O-O bond scission in adsorbed O2 to give 2 O* on Ru(0001) precovered by 5.9 Cl nm⁻², in-plane cell area 1.02 nm² by optB88-vdW//rev-vdW-DF2 (remark: the same calculation in rev-vdW-DF2 missed its lab check on clean surfaces' barriers) → transition-state energy relative to the adsorbed reactant 0.02 eV, transition-state energy relative to the separately adsorbed products 3.37 eV